indium antimonide-I, neutral vacancy on the In sublattice, 32-atom cell, Sb-rich by PET-MAD-S 1.6 (machine-learned potential) → ΔE_f 2.31 eV
(010) AlBNP surface (Cm), 4.6 Å film by PBE+D3(BJ) (remark: doubtful: it includes the strain energy of another functional's geometry) → surface energy per unit area 1.28 J m-2
(10-10) Cu2InAlO4 surface (P-3m1), 5.3 Å film by r²SCAN+D3(BJ)-ATM (remark: doubtful: it includes the strain energy of another functional's geometry) → surface energy per unit area 0.89 J m-2
Cd2GaTaP4 (Pmm2) by DFT-PBE → calculated energy gap between occupied and unoccupied states 0.129 eV
MgCoO2 (R-3m) by DFT-PBEsol → mean density of states in a window of roughly ±0.4 eV centred on E_F 0.571 states/eV per atom, spin polarization P close to the Fermi level -98.23 %, maximum local spin moment 2.557 μ_B
InSbTe3 (R3m), two-dimensional structure, 2 layers by PBE+D3(BJ) → cleavage energy 0.49 J m-2
PbAs2O6 (P-31m), (11-20) surface, 5.0 Å film by RPBE (remark: doubtful: it includes the strain energy of another functional's geometry) → surface energy per unit area 0.19 J m-2
(100) TiIrSi2 surface (P21/m), 9.2 Å film by DFT-PBE → workfunction 4.00 eV
ScGa2In3N6 (C2/m) by PET-OMAD-S+D3(BJ) (machine-learned potential) → formation energy per atom -0.39 eV per atom
nickeline (NiAs) (P63/mmc), (11-20) surface, 9.1 Å film by SevenNet-0 (machine-learned potential) → surface energy per unit area 0.84 J m-2
(110) Pb4SSe3 surface (P4/mmm), 6.0 Å film by r²SCAN+rVV10 (remark: doubtful: it includes the strain energy of another functional's geometry) → surface energy per unit area 0.28 J m-2
(100) Hf3Ti2N5 surface (C2/m), 18.2 Å film by DFT-PBE → mean density of states in a window of roughly ±0.2 eV centred on E_F 0.444 states/eV per atom
(001) cubic CsO4Cl surface, 8.1 Å film by DFT-PBEsol → E_vac − E_CBM 1.40 eV
rhombohedral BiI3 (R-3), sheet, 1 layer by PBE+D3(BJ) → cleavage energy 0.21 J m-2
(11-20) LiMoC2 surface (R-3m), 4.6 Å film by DFT (LDA) → mean density of states in a window of roughly ±0.2 eV centred on E_F 0.488 states/eV per atom
NbSi3C4 (P3m1) by DFT-r2SCAN → mean density of states in a window of roughly ±0.4 eV centred on E_F 0.289 states/eV per atom
CdHgTe2 (P3m1), (11-20) surface, 11.5 Å film by DFT-HSE06 → E_vac − E_CBM 4.04 eV
AuCrO2 (R-3m) by revPBE → maximum local spin moment 2.723 μ_B
Ta3NbS8 (C2/m), P replacing S (site 3 of 4), 6.25% P by PBE+D3(BJ) → cell parameter a 23.79 Å, b-axis lattice constant 3.335 Å, c-axis length 5.777 Å, ⟨d⟩ from the doped site to its 3 NNs 2.461 Å, relative change in mean atomic volume 0.101 %
In4PSbAs2 (Pmm2) by DFT-PBE → formation energy per atom -0.20 eV per atom
CoNiSi4 (C2/m), (001) surface, 19.3 Å film by DFT-r2SCAN (remark: doubtful: it includes the strain energy of another functional's geometry) → surface energy per unit area 1.99 J m-2
CsRbSnBr4Cl2 (I-4m2) by DFT (LDA) → formation energy per atom -1.63 eV per atom
(100) Fe3Co2Ni surface (Cmmm), 5.8 Å film by DFT-PBE → net magnetic moment μ 2.12 μ_B/atom
Mo (molybdenum) (Im-3m), (001) facet, 7.8 Å film by r²SCAN+rVV10 → calculated bandgap energy 0.00 eV; vs expt.: bulk Mo (Im-3m): band gap 0 eV (a metal, no gap)